Simulation summary

With DFT (PBEsol), we obtain for Al substituting for Ni at the Σ7 (321)[-111] symmetric tilt grain boundary in CsCl-type NiAl (one antisite atom per 0.92 nm²) (remark: not checked against measurements) a segregation energy from a substitutional site in bulk NiAl (negative if bound) (most stable site) of -0.94 eV. Calculations on an atom of sulfur replacing aluminum at the coincidence interface joining the (110) face of NiAl to the (0001) face of ruthenium (1 solute per 0.93 nm², 8:15 surface unit cell match, twist angle 30°, Ru strain -0.2% and -2.2%) with RPBE (remark: not checked against measurements; an idealized interface, with no sites tried inside the Ru) yield a segregation energy from a substitutional site in bulk NiAl (negative if bound) (most stable site) of -0.73 eV. Calculations on substitutional Al on Ni sites at the NiAl(110)/3C-SiC(111) interface (Si-terminated SiC) (antisite in place of Ni, 1.1 Å away from the interface plane, areal density one antisite per 1.16 nm², 10:14 cell matching, rotation angle 10.9°, SiC in-plane strains of 1.4% and -0.6%) with r2SCAN meta-GGA (remark: not checked against measurements; an idealized interface, with no sites tried inside the SiC) yield a segregation energy from a substitutional site in bulk NiAl (negative if bound) of -0.65 eV. Calculations on Mn_Al at the NiAl(110)/α-quartz SiO$_2$(0001) coincidence interface with O-terminated SiO$_2$ (solute at an Al site, 0.9 Å from the interface plane, 1.74 nm² of interface per solute atom, matching 15:8 surface unit cells, rotated 30°, SiO$_2$ at 2.9% and 0.8% strain) with r2SCAN meta-GGA (remark: not checked against measurements; an idealized interface, with no sites tried inside the SiO2; the partner has distorted) yield a segregation energy from a substitutional site in bulk NiAl (negative if bound) of -0.48 eV.